Relaxed structures from a DFT study of the asymmetric 90.0° tilt grain boundary about [110], (-1 1 0)/(0 0 -1) in fcc Cu

They can include metastable forms and reference structures, such as a clean host or a free molecule. Learned potentials proposed many of the starting structures, and made any amorphous part.

A form of the boundary (Cu364), relaxed in r2SCAN:
364
Lattice="5.0567 0 0.0003 0 25.1566 0.0024 2.5198 -6.9918 33.0499" pbc="T T T"
Cu 0.632 0.909 0.639
Cu 3.16 0.909 0.639
Cu 0.632 11.672 0.623
Cu 3.16 11.672 0.623
Cu 0.632 15.311 0.608
Cu 3.16 15.311 0.608
Cu 0.632 18.891 0.588
Cu 3.16 18.891 0.588
Cu 0.632 22.441 0.589
Cu 3.16 22.441 0.589
Cu 0.632 4.489 0.698
Cu 3.16 4.489 0.698
Cu 0.632 8.046 0.666
Cu 3.16 8.046 0.666
Cu 1.895 2.716 1.944
Cu 4.424 2.716 1.944
Cu 1.895 9.87 1.885
Cu 4.424 9.87 1.885
Cu 1.895 13.499 1.855
Cu 4.424 13.499 1.855
Cu 1.896 17.107 1.863
Cu 4.424 17.107 1.863
Cu 1.896 20.653 1.863
Cu 4.424 20.653 1.863
Cu 1.896 24.244 1.866
Cu 4.424 24.244 1.866
Cu 1.896 6.25 1.961
Cu 4.424 6.25 1.961
Cu 0.631 0.866 3.133
Cu 3.159 0.866 3.133
Cu 0.631 11.676 3.104
Cu 3.159 11.676 3.104
Cu 0.631 15.312 3.112
Cu 3.159 15.312 3.112
Cu 0.631 22.457 3.102
Cu 3.159 22.457 3.102
Cu 0.631 8.114 3.172
Cu 3.159 8.114 3.172
Cu 0.631 18.865 3.152
Cu 3.159 18.865 3.152
Cu 0.631 4.47 3.344
Cu 3.159 4.47 3.344
Cu 1.894 13.477 4.327
Cu 4.423 13.477 4.327
Cu 1.895 -0.836 4.407
Cu 4.423 -0.836 4.407
Cu 1.895 2.548 4.421
Cu 4.423 2.548 4.421
Cu 1.894 6.386 4.42
Cu 4.423 6.386 4.42
Cu 1.894 9.894 4.403
Cu 4.423 9.894 4.403
Cu 1.895 17.102 4.406
Cu 4.423 17.102 4.406
Cu 1.895 20.615 4.389
Cu 4.423 20.615 4.389
Cu 0.63 22.479 5.532
Cu 3.158 22.479 5.532
Cu 0.63 11.744 5.598
Cu 3.158 11.744 5.598
Cu 0.63 15.184 5.601
Cu 3.158 15.184 5.601
Cu 0.63 8.161 5.824
Cu 3.158 8.161 5.824
Cu 0.63 0.897 5.928
Cu 3.159 0.897 5.928
Cu 0.63 18.871 5.85
Cu 3.158 18.871 5.85
Cu 0.63 3.396 6.316
Cu 3.158 3.396 6.316
Cu 0.63 5.774 6.399
Cu 3.158 5.774 6.399
Cu 1.894 16.876 6.823
Cu 4.422 16.876 6.822
Cu 1.894 20.862 6.84
Cu 4.422 20.862 6.84
Cu 1.894 -1.077 6.881
Cu 4.422 -1.077 6.881
Cu 1.894 10.072 6.868
Cu 4.422 10.072 6.868
Cu 1.894 13.439 6.904
Cu 4.422 13.439 6.904
Cu 1.894 2.031 7.984
Cu 4.422 2.031 7.984
Cu 1.894 7.227 7.977
Cu 4.422 7.227 7.977
Cu 1.894 4.582 8.15
Cu 4.423 4.582 8.15
Cu 3.158 11.811 8.287
Cu 5.686 11.811 8.287
Cu 3.158 15.048 8.268
Cu 5.686 15.048 8.268
Cu 3.158 22.472 8.396
Cu 5.686 22.472 8.396
Cu 3.158 -0.016 8.647
Cu 5.686 -0.016 8.647
Cu 3.158 19.87 8.624
Cu 5.686 19.871 8.624
Cu 3.158 9.242 8.739
Cu 5.686 9.242 8.739
Cu 3.158 17.491 8.751
Cu 5.686 17.492 8.751
Cu 3.158 3.323 9.89
Cu 5.687 3.323 9.89
Cu 3.158 5.907 9.857
Cu 5.686 5.907 9.857
Cu 1.893 13.413 9.887
Cu 4.421 13.413 9.887
Cu 1.893 10.799 10.204
Cu 4.422 10.799 10.204
Cu 1.893 15.981 10.239
Cu 4.422 15.981 10.239
Cu 1.894 -1.428 10.275
Cu 4.422 -1.428 10.275
Cu 1.894 21.241 10.281
Cu 4.422 21.241 10.281
Cu 1.894 1.181 10.406
Cu 4.422 1.181 10.406
Cu 1.893 8.036 10.424
Cu 4.422 8.036 10.424
Cu 1.894 18.694 10.441
Cu 4.422 18.694 10.441
Cu 1.894 4.635 11.735
Cu 4.422 4.635 11.735
Cu 3.157 12.16 11.847
Cu 5.686 12.16 11.847
Cu 3.157 14.631 11.865
Cu 5.686 14.631 11.865
Cu 3.157 9.543 11.983
Cu 5.686 9.543 11.983
Cu 3.158 17.256 12.005
Cu 5.686 17.256 12.005
Cu 3.158 -0.188 12.11
Cu 5.686 -0.188 12.11
Cu 3.158 19.957 12.108
Cu 5.686 19.957 12.108
Cu 3.158 22.463 12.086
Cu 5.686 22.463 12.086
Cu 3.157 2.39 12.196
Cu 5.685 2.39 12.196
Cu 3.157 6.871 12.173
Cu 5.686 6.872 12.173
Cu 1.893 10.889 13.691
Cu 4.421 10.889 13.691
Cu 1.893 13.406 13.668
Cu 4.422 13.406 13.668
Cu 1.893 15.94 13.679
Cu 4.422 15.94 13.679
Cu 1.893 8.357 13.818
Cu 4.422 8.357 13.818
Cu 1.893 18.548 13.751
Cu 4.422 18.548 13.751
Cu 1.893 -1.491 13.906
Cu 4.422 -1.491 13.906
Cu 1.893 1.002 13.945
Cu 4.421 1.002 13.945
Cu 1.893 21.15 13.874
Cu 4.422 21.15 13.874
Cu 1.892 3.475 14.02
Cu 4.421 3.475 14.02
Cu 1.893 5.866 14.008
Cu 4.421 5.866 14.008
Cu 3.157 14.701 15.446
Cu 5.686 14.701 15.446
Cu 3.157 12.169 15.473
Cu 5.686 12.169 15.473
Cu 3.157 17.229 15.474
Cu 5.686 17.229 15.474
Cu 3.157 9.677 15.567
Cu 5.686 9.677 15.567
Cu 3.157 19.774 15.561
Cu 5.686 19.774 15.561
Cu 3.157 -2.812 15.674
Cu 5.685 -2.812 15.674
Cu 3.157 -0.289 15.74
Cu 5.685 -0.289 15.74
Cu 3.157 7.203 15.722
Cu 5.685 7.203 15.722
Cu 3.157 2.203 15.798
Cu 5.685 2.203 15.798
Cu 3.157 4.701 15.828
Cu 5.685 4.701 15.828
Cu 1.893 13.467 17.222
Cu 4.422 13.467 17.222
Cu 1.893 10.965 17.328
Cu 4.421 10.965 17.328
Cu 1.893 15.965 17.253
Cu 4.422 15.965 17.253
Cu 1.893 18.457 17.31
Cu 4.421 18.457 17.31
Cu 1.893 20.98 17.376
Cu 4.421 20.98 17.376
Cu 1.893 -1.606 17.49
Cu 4.421 -1.606 17.49
Cu 1.893 8.491 17.483
Cu 4.421 8.491 17.483
Cu 1.892 0.939 17.576
Cu 4.421 0.939 17.576
Cu 1.892 3.467 17.604
Cu 4.421 3.467 17.604
Cu 1.893 5.999 17.578
Cu 4.421 5.999 17.578
Cu 3.157 12.302 19.042
Cu 5.685 12.302 19.042
Cu 3.158 14.693 19.03
Cu 5.686 14.693 19.03
Cu 3.157 17.167 19.105
Cu 5.685 17.166 19.105
Cu 3.157 19.659 19.144
Cu 5.685 19.659 19.144
Cu 3.157 -2.982 19.176
Cu 5.685 -2.982 19.176
Cu 3.157 9.811 19.232
Cu 5.685 9.811 19.232
Cu 3.156 -0.38 19.299
Cu 5.685 -0.38 19.299
Cu 3.157 2.228 19.371
Cu 5.685 2.228 19.371
Cu 3.157 4.762 19.382
Cu 5.685 4.762 19.382
Cu 3.157 7.279 19.359
Cu 5.685 7.279 19.359
Cu 1.892 -1.789 20.943
Cu 4.42 -1.789 20.943
Cu 1.893 11.297 20.878
Cu 4.421 11.297 20.878
Cu 1.893 15.778 20.854
Cu 4.421 15.778 20.854
Cu 1.892 18.356 20.94
Cu 4.421 18.356 20.94
Cu 1.892 -4.295 20.964
Cu 4.42 -4.295 20.964
Cu 1.892 0.912 21.045
Cu 4.421 0.912 21.045
Cu 1.892 8.625 21.068
Cu 4.421 8.625 21.068
Cu 1.892 3.537 21.185
Cu 4.421 3.537 21.185
Cu 1.893 6.008 21.203
Cu 4.421 6.008 21.203
Cu 3.156 13.533 21.315
Cu 5.684 13.533 21.315
Cu 3.156 -0.526 22.609
Cu 5.685 -0.526 22.609
Cu 3.157 10.132 22.627
Cu 5.685 10.132 22.627
Cu 3.156 16.987 22.644
Cu 5.685 16.987 22.644
Cu 3.156 -3.073 22.769
Cu 5.684 -3.073 22.769
Cu 3.156 2.187 22.812
Cu 5.685 2.187 22.812
Cu 3.157 7.369 22.846
Cu 5.685 7.369 22.846
Cu 3.156 19.596 22.775
Cu 5.685 19.596 22.775
Cu 3.157 4.755 23.163
Cu 5.685 4.755 23.163
Cu 1.892 12.261 23.194
Cu 4.42 12.261 23.194
Cu 1.892 14.845 23.16
Cu 4.42 14.845 23.16
Cu 1.892 0.676 24.3
Cu 4.421 0.677 24.3
Cu 1.892 8.926 24.311
Cu 4.421 8.926 24.311
Cu 1.892 -1.703 24.426
Cu 4.42 -1.702 24.426
Cu 1.892 18.184 24.403
Cu 4.42 18.184 24.403
Cu 1.892 -4.304 24.655
Cu 4.42 -4.304 24.655
Cu 1.892 3.12 24.783
Cu 4.42 3.12 24.783
Cu 1.892 6.357 24.764
Cu 4.421 6.357 24.764
Cu 3.156 13.586 24.9
Cu 5.684 13.586 24.9
Cu 3.156 10.941 25.074
Cu 5.684 10.941 25.074
Cu 3.156 16.137 25.067
Cu 5.684 16.137 25.067
Cu 3.156 4.729 26.147
Cu 5.685 4.73 26.147
Cu 3.156 -2.694 26.21
Cu 5.684 -2.694 26.21
Cu 3.156 1.292 26.228
Cu 5.684 1.292 26.228
Cu 3.156 8.096 26.182
Cu 5.685 8.096 26.182
Cu 3.156 19.245 26.17
Cu 5.684 19.245 26.17
Cu 4.42 12.394 26.652
Cu 6.948 12.395 26.652
Cu 4.42 14.772 26.734
Cu 6.948 14.772 26.734
Cu 4.42 17.271 27.122
Cu 6.948 17.271 27.122
Cu 4.42 -0.703 27.2
Cu 6.948 -0.703 27.2
Cu 4.42 10.007 27.227
Cu 6.949 10.007 27.227
Cu 4.42 2.984 27.449
Cu 6.948 2.984 27.449
Cu 4.42 -4.311 27.518
Cu 6.948 -4.311 27.519
Cu 4.42 6.424 27.453
Cu 6.948 6.424 27.453
Cu 3.155 1.066 28.645
Cu 5.683 1.066 28.645
Cu 3.156 8.274 28.647
Cu 5.684 8.274 28.647
Cu 3.156 11.782 28.631
Cu 5.684 11.782 28.631
Cu 3.155 15.62 28.629
Cu 5.684 15.62 28.629
Cu 3.155 19.004 28.643
Cu 5.684 19.004 28.643
Cu 3.155 -2.447 28.662
Cu 5.683 -2.447 28.662
Cu 3.156 4.691 28.724
Cu 5.684 4.691 28.724
Cu 4.419 13.698 29.706
Cu 6.948 13.698 29.706
Cu 4.419 -4.289 29.948
Cu 6.947 -4.289 29.948
Cu 4.419 -0.697 29.898
Cu 6.947 -0.697 29.898
Cu 4.419 2.856 29.939
Cu 6.947 2.856 29.939
Cu 4.419 6.492 29.946
Cu 6.948 6.492 29.946
Cu 4.419 10.054 29.879
Cu 6.948 10.054 29.878
Cu 4.419 17.302 29.917
Cu 6.947 17.302 29.917
Cu 3.154 11.918 31.09
Cu 5.683 11.918 31.09
Cu 3.155 15.452 31.106
Cu 5.683 15.452 31.106
Cu 3.154 -6.076 31.185
Cu 5.683 -6.076 31.185
Cu 3.154 -2.485 31.188
Cu 5.683 -2.485 31.188
Cu 3.154 1.061 31.187
Cu 5.683 1.061 31.187
Cu 3.154 4.669 31.195
Cu 5.683 4.669 31.195
Cu 3.155 8.298 31.165
Cu 5.683 8.298 31.165
Cu 4.418 2.857 32.442
Cu 6.947 2.857 32.442
Cu 4.418 6.496 32.427
Cu 6.946 6.496 32.427
Cu 4.418 10.122 32.385
Cu 6.946 10.122 32.385
Cu 4.418 13.679 32.352
Cu 6.947 13.679 32.352
Cu 4.418 17.259 32.411
Cu 6.946 17.259 32.411
Cu 4.418 -4.273 32.461
Cu 6.946 -4.273 32.461
Cu 4.418 -0.723 32.463
Cu 6.946 -0.723 32.463
